Simulation summary

Compound; Symmetry; System; Method; Remark; Result
amorphous Ta2O5 with 4.7 OH per nm²; -; "reaction O-H* + HfCl4 → O-HfCl3* + HCl at a full inhibitor layer of aniline (bound by aniline + OH* → C6H6N* + H2O; 3.9 per nm²), less one molecule per cell,, 1.27 nm² cell, gas at 10 Pa"; transition-state theory on optB88-vdW//r2SCAN+rVV10; "not checked against measurements; one patch of a glass that a learned potential made; the slab has a lower form; with estimated vibrations"; "log10 of the net turnover frequency in s⁻¹ at 150 °C, neglecting competing reactions 2.9; log10 of the net turnover frequency in s⁻¹ at 250 °C, neglecting competing reactions 2.4; log10 of the net turnover frequency in s⁻¹ at 350 °C, neglecting competing reactions 1.9"
atomic O adsorbed on Pt(111), with a quarter layer of O in fcc hollows (2×2); -; θ = 0.94 nm⁻²; r2SCAN+rVV10; -; shortest bond from adsorbate O to surface Pt 2.00 Å
reaction Ru(cyclo[CCHCHCHCHCH])(chd)* → Ru(chd)* + cyclo[CCHCHCHCHCH]* on Ru(0001) precovered with 7.5 CO per nm²; -; 1.59 nm² cell, chd: 1,3-cyclohexadiene; rev-vdW-DF2; "this method missed its lab check on clean surfaces' barriers; the clean surface's cell may differ in width"; coverage-induced shift of the transition-state energy from its clean-surface value, both relative to the gas phase 0.58 eV
α-quartz SiO2(0001) with 9.7 F per nm²; -; recoil ejection of F from the surface, 1.44 nm² slab at 0 K, outermost F launched along the outward normal, 1 bond to substrate Si; r2SCAN molecular dynamics; not checked against measurements; "critical recoil energy 8.48 eV; threshold recoil energy as a multiple of the removal energy without relaxation 1.21"
electron-attachment-induced fragmentation of vapor-phase WCl₃ into WCl₂⁻ and neutral Cl; -; -; CCSD(T)//ωB97X-D3(BJ); "not checked against measurements; a ground state's spin is unsure"; thermochemical onset at 0 K 2.31 eV
O interstitial segregant at the (103)[010] symmetrical tilt grain boundary in C11b-type WSi₂; -; areal solute density 1/1.00 nm⁻²; RPBE; not checked against measurements; ΔE_seg for the preferred segregation site, vs an interstitial site in bulk WSi₂ (<0 = bound) -1.36 eV
layered h-AlN (constrained to planar sheets); -; pinned to the wurtzite polymorph's (0001) surface mesh, biaxial in-plane strain of -2%; r2SCAN+rVV10; -; "V/N_cation 18.04 Å3; ratio of the c to the a lattice parameter 1.481; σin-plane, mean (+ tensile, − compressive) -52.8 GPa"
beta-Ga2O3; C2/m; As on O's site, on the O site with 4 Ga neighbours at a mean 2.01 Å, net spin 0 μB at charge +5 and 1 μB at charge +4; r²SCAN; "it has rearranged away from the named sites; the same atoms are lower as another defect; one charge is never the lowest (negative U); an unsure charge correction; the host also self-traps holes; such barriers missed their lab check, and real ones can be far lower"; Eb,p (classical, CC diagram, q = +4 before capture) 0.02 eV
La₂Ni₂In; Pbam; relaxed using the r2SCAN functional, c the shortest axis and b the longest; HSE06 + Boltzmann transport with a constant mean free path; not checked against measurements; "relative resistivity change in a transverse magnetic field (orbital effect, averaged over three axes, B times mean free path of 100 T nm) 3.6 %; relative resistivity change in a transverse magnetic field (orbital effect, averaged over three axes, B times mean free path of 1000 T nm) 72 %; ordinary (orbital) longitudinal magnetoresistance averaged over three axes at a field–mean-free-path product of 100 T nm 1.2 %; ordinary (orbital) longitudinal magnetoresistance averaged over three axes at a field–mean-free-path product of 1000 T nm 21 %"
gaseous BMe2(SiCl3); -; name: dimethyl(trichlorosilyl)borane; ωB97M-V//ωB97X-D3(BJ); -; "weight of B-centered 2p orbitals in the relaxed anion's excess-electron orbital 52 %; weight of Si-centered 3p orbitals in the relaxed anion's excess-electron orbital 14 %; weight of H-centered 1s orbitals in the relaxed anion's excess-electron orbital 11 %; weight of Cl-centered 3p orbitals in the relaxed anion's excess-electron orbital 8 %; excess-electron orbital weight outside the occupied free-atom shells (relaxed anion) 12 %; r_rms of the extra electron's orbital in the relaxed anion 1.9 Å"
interstitial H near the interface between nitrided SiO₂ and the polar faces of 4H-SiC; -; 4.9 Å into the 4H-SiC from interface 1, the Si face, (0001), of 4H-SiC against nitrided SiO2, bonded to 1 C + 1 Si at charge +1, bonded to 2 Si at charge -1, Fermi level at the VBM of 4H-SiC, against H2 molecules; r²SCAN; "one site in one model; not checked against measurements"; "defect formation energy in charge state +1 0.65 eV; defect formation energy in charge state 0 2.87 eV"
amorphous HfO2 with 6.7 OH per nm²; -; reaction O-H* + GaMe3 → O-GaMe2* + CH4 (GaMe3 = trimethylgallium), 1.19 nm² cell, gas at 10 Pa; transition-state theory on rev-vdW-DF2//r2SCAN+rVV10; "this method missed its lab check on sticking probabilities; one patch of a glass that a learned potential made"; "Arrhenius activation energy for reaction from the adsorbed state (250 °C) 0.36 eV; log10 of the forward rate constant from the adsorbed state (s⁻¹) at 250 °C 8.7; log10 of the reverse rate constant in s⁻¹ at 250 °C -4.4; log10 of the reaction probability at 250 °C -1.8"
diamond cubic Si; Fd-3m; substitutional As dopant paired with a substitutional B dopant, trigonal C_3v center, charge q = 0; r²SCAN; -; "mean bond length d_B–Si from the defect B to its 3 nearest Si atoms (64-atom host supercell, 1×1×1 k-mesh) 2.100 Å; total magnetic moment (spin contribution) 0 Bohr magnetons"
polar Pca2₁ phase of Hf₀.₅Zr₀.₅O₂ with 6.25 cat.% Ce; -; -3% biaxial strain relative to the polar phase's (111) plane, lowest-energy orientation for this phase, one Hf₁₅Zr₁₅Ce₂O₆₄ SQS cell; GGA-PBEsol; not checked against measurements; "minimum pseudocubic lattice parameter 5.025 Å; median of the three pseudocubic lattice parameters 5.045 Å; longest pseudocubic lattice parameter 5.185 Å"
amorphous SiCN:H with a hydrogen content of 39 at.% (simulation cell Si₃₆N₂₂C₂₈H₅₄); -; reaction Si-C + HBr → Si-Br + H-C of one molecule with one Si-C bond, at one 1.91 Å bond picked as typical, with the attacked Si bonded to 1 N and 3 C, and the leaving C to 4 Si at angles of 99°, 102° and 108° to the bond, in the product; r2SCAN+rVV10; "the glass is a bond-switching model; the molecule splits at another bond first"; "separation between the Si under attack and the departing C 3.32 Å; separation between the Si under attack and the incoming molecule's Br 2.33 Å; separation of the migrating hydrogen from the molecule-derived bromine 2.81 Å; interatomic distance between the departing C and the migrating H 1.09 Å"
interstitial S atom located within the sheet of suspended monolayer GaS; -; -; dielectric-dependent range-separated hybrid r2SCAN; "one charge is never the lowest in HSE06 (negative U); a charge is only barely stable; such values missed their lab check"; "(+/0) donor level above the valence band 0.46 eV; (+/0) donor level below the conduction band 3.83 eV; vacuum-aligned ε(+1/0) -6.88 eV"
Si3N4 on Si(111); -; "Si atom (bonded to 4 N at 1.73 to 1.74 Å; 5.5 Å into the amorphous Si3N4 from the interface) in a stack"; PBEsol ΔSCF on HSE06 geometries; "atoms' shifts narrowly missed their lab check; one small model of the interface; the frozen core made Si's shifts 12% too large in test molecules; includes this model's interface dipole"; "Si 2p core-level shift with respect to the mean binding energy in the silicon interior 2.31 eV; Si 2p BE shift due to initial-state effects, relative to the average BE inside the Si 1.00 eV; final-state part of the Si 2p CLS (vs. Si interior mean) 1.31 eV"
interstitial F in amorphous In-Zn-O with an In/Zn atomic ratio of 2/1; -; fluoride site at q = -1, F–Zn bond lengths 2.01, 2.08 and 2.29 Å, EF at the CBM, referenced to ½F₂; HSE06 (relaxed in HSE06); "a learned potential made the glass; not checked against measurements; one site in one model"; formation energy in charge state -1 -2.72 eV
aqueous cleavage of the B-O bond of B(OH)2-OPO(OH)2 (a cluster model of borophosphosilicate glass) by water; -; associative reaction in pure water with 3 more waters included explicitly; ωB97M-V/C-PCM//B3LYP-D4; this method missed its lab check; "maximum Gibbs energy rise from the reactants or any minimum to a later transition state at 25 °C 26.6 kJ mol⁻¹; log10 k (Eyring, per bond, k in s⁻¹, 25 °C, pure water) 8.1"
gas-phase reaction GeH3F → GeH3 + F; -; -; a collision-limit estimate on ωB97M(2)//PBE0-D3(BJ); not checked against measurements; "log10 of the upper limit to the high-pressure-limit rate constant (s⁻¹) at 200 °C -40.6; log10 of the upper limit to the high-pressure-limit rate constant (s⁻¹) at 300 °C -30.5; log10 of the upper limit to the high-pressure-limit rate constant (s⁻¹) at 400 °C -23.4"
Si on the Ru sublattice at the Σ7 (321)[-111] symmetric tilt GB of CsCl-ordered RuAl; -; solute at its minimum-energy site, area per solute 1.00 nm²; r²SCAN; -; "shortest Si–Al interatomic distance involving the solute 2.52 Å; shortest Si–Ru interatomic distance involving the solute 2.53 Å; net Bader charge of the Si solute -0.92 e; volume of the Voronoi polyhedron around the Si solute 13.2 Å3"
near-interfacial Si DB (back bonds to two Si and one O) in the HfO₂/SiO₂/Si(001) structure with a nitrided SiO₂ layer; -; 0.4 Å into the Si from interface 4, the lower (001) face of Si against SiO2, total charge 0, reaction: Si• + H2 → Si-H + H; HISS; "one path at one site in one model; the released atom ends up bonded, not free; more than one step, with one saddle converged; the same calculation in HSE06 missed its lab check"; barrier for the forward reaction 0.97 eV
β-Si₃N₄(0001) surface with 6.0 NH₂ and 6.0 NH groups per nm²; -; "B atom (in BCl2H5HfN3; bonded to 2 N and 2 Cl) of the adsorbed product of the step Hf-N-H* + BCl3 → Hf-N-BCl2* + HCl (earlier: HfCl4 binds at N-H and loses Cl as HCl, then NH3 replaces the grafted group's Cl with NH2, releasing HCl (three times)), θ = 0.67 nm⁻²"; PBEsol ΔSCF on r2SCAN+rVV10 geometries; "its lab check passed, but had no case like this; the product may have lower forms"; B 1s core-electron binding energy (CEBE) from the adsorbate-free substrate's vacuum level on a scale anchored to one measured line 195.03 eV
reaction Ni(iPr-amd)2* → Ni(CH3CH(CH2)NC(CH3)NCH(CH3)CH3)(iPr-amd)* + H* on Al/Ni-terminated NiAl(110) precovered with 2.4 CH3 per nm²; -; 1.64 nm² cell, iPr-amd: N,N'-diisopropylacetamidinate; r2SCAN+rVV10//rev-vdW-DF2; "the same calculation in rev-vdW-DF2 missed its lab check on clean surfaces' barriers; any barrier to entering the layer is left out"; energy of the activated complex relative to the reactant in the gas phase -0.43 eV